DFT results

| compound | space group | functional | result |
|---|---|---|---|
| orthorhombic Sc<sub>5</sub>Ge<sub>2</sub> | Pmc2<sub>1</sub> | r2SCAN | maximum magnetic moment on an individual atom 0.26 Bohr magnetons; magnetization 0.00 T; magnitude of the spin polarization at the Fermi level 0.00 %; energy of the lowest non-ferromagnetic order relative to the ferromagnetic state -4 meV per magnetic atom |
| Y2Cu2O5 | Pnma | r2SCAN+U | maximum magnetic moment on an individual atom 0.62 Bohr magnetons; magnetization 0.00 T; energy of the lowest non-ferromagnetic order relative to the ferromagnetic state -42 meV per magnetic atom |
| orthorhombic La<sub>5</sub>P<sub>3</sub>Te | Cmcm | HSE06 | maximum magnetic moment on an individual atom 0.08 Bohr magnetons; magnetization 0.03 T |
| monoclinic RuWO<sub>6</sub> | P2<sub>1</sub> | r2SCAN+rVV10 | maximum magnetic moment on an individual atom 0.83 Bohr magnetons; magnetization 0.00 T; magnitude of the spin polarization at the Fermi level 90 % |